First-principles data

- YAlWO6 (P-31c, No. 163): r2SCAN shifted to the HSE06 gap index of refraction at 589 nm for light polarized perpendicular to the c-axis 2.12, refractive index nc at 589 nm 2.07
- VNiIr6 (Fmmm, No. 69): r2SCAN meta-GGA 3d-projected electron count per V site in the occupied bands 3.8, V 3d-band center vs. EF (occupied states) -2.42 eV, 3d-projected electron count per Ni site in the occupied bands 8.8, Ni 3d-band center vs. EF (occupied states) -2.10 eV, 5d-projected electron count per Ir site in the occupied bands 7.9, Ir 5d-band center vs. EF (occupied states) -3.87 eV
- Pd3Si (I-4): r2SCAN meta-GGA ratio of absorption cross-section to particle volume for a small sphere suspended in water at wavelengths of 400 to 700 nm 20 μm²/μm³, ratio of absorption cross-section to particle volume for a small sphere suspended in water at wavelengths of 700 to 1350 nm 5.3 μm²/μm³
- In2(N2H6)F8·2H2O (P-1, No. 2): r2SCAN+rVV10 enthalpy of formation -1.61 eV atom⁻¹
- Sc3Ru3Ge2P (P-62m, No. 189): r2SCAN meta-GGA DOS at EF 0.40 per eV per atom
- Ba2AgZn3 (Cm, No. 8): r2SCAN meta-GGA mean Bader basin volume V_Bader of Ba 28.4 Å3, mean Bader basin volume V_Bader of Ag 28.4 Å3, mean Bader basin volume V_Bader of Zn 24.4 Å3
- Sr2GaAsN (P21/m, No. 11): r2SCAN meta-GGA strontium 4d density of states at the Fermi energy per eV per strontium atom 0.22, gallium 4s density of states at the Fermi energy per eV per gallium atom 0.080, gallium 4p density of states at the Fermi energy per eV per gallium atom 0.30, arsenic 4s density of states at the Fermi energy per eV per arsenic atom 0.015, arsenic 4p density of states at the Fermi energy per eV per arsenic atom 0.17, nitrogen 2p density of states at the Fermi energy per eV per nitrogen atom 0.14
- C11H16O3 (C2221, No. 20): r2SCAN+rVV10 shifted to the HSE06 gap direct absorption onset at α = 1 μm⁻¹ 7.70 eV, calculated excess of the optical onset over the energy gap 0.03 eV, direct absorption onset at α = 10 μm⁻¹ 8.33 eV, absorption coefficient at 589 nm from direct transitions 0.00 per μm, photovoltaic efficiency limit of a 0.5 μm film from direct optical transitions 0.0 %
- Y4Rh3Zn (Pmmm): r2SCAN meta-GGA volume 20.5 Å³/atom
- Nb2PtZn3 (P63/mmc, No. 194): r2SCAN meta-GGA (remark: metallic, and in good metals electrons carry most of the heat) B/G ratio 2.04, longitudinal sound velocity 5.34 km s⁻¹, sound velocity vT (shear mode) 2.91 km s⁻¹, average sound velocity 3.24 km s⁻¹, Debye temp. 391 K, minimal lattice thermal conductivity (k_min) 1.0 W/m·K
- AgGeBO4 (I-4, No. 82): r2SCAN meta-GGA formation energy relative to the convex hull 47 meV per atom, cohesive energy per atom 5.17 eV atom⁻¹, mass density 5.08 g cm⁻³
- K3Sc2SbTe6 (C2/m, No. 12): r2SCAN+rVV10 effective mass of electrons 2.70 mₑ
- Cs2NiCrSe4 (C2/c, No. 15): r2SCAN+rVV10 shifted to the HSE06 gap calculated excess of the optical onset over the energy gap 0.01 eV, direct absorption onset at α = 10 μm⁻¹ 2.09 eV, photovoltaic efficiency limit of a 0.5 μm film from direct optical transitions 31.9 %
- Hf3Zr3CoAs2 (P-62m, No. 189): r2SCAN meta-GGA ratio of absorption cross-section to particle volume for a small sphere suspended in water at wavelengths of 400 to 700 nm 14 μm²/μm³, ratio of absorption cross-section to particle volume for a small sphere suspended in water at wavelengths of 700 to 1350 nm 4.2 μm²/μm³
- Cs2NaUOF5 (I4mm, No. 107): r2SCAN+U 2p-projected electron count per O site in the occupied bands 4.7, VBM-referenced center of mass of the occupied O 2p partial DOS -3.11 eV, 2p-projected electron count per F site in the occupied bands 5.6, VBM-referenced center of mass of the occupied F 2p partial DOS -5.53 eV
- CsCeCo2Cl8 (R-3, No. 148): r2SCAN+U+rVV10 shifted to the HSE06 gap RI (long-wavelength limit) 1.66, clamped-ion dielectric permittivity ε(∞) 2.75, index of refraction at 589 nm 1.68, birefringence in the long-wavelength limit 0.020, birefringence value (Δn) at λ = 589 nm 0.022, Abbe's number 58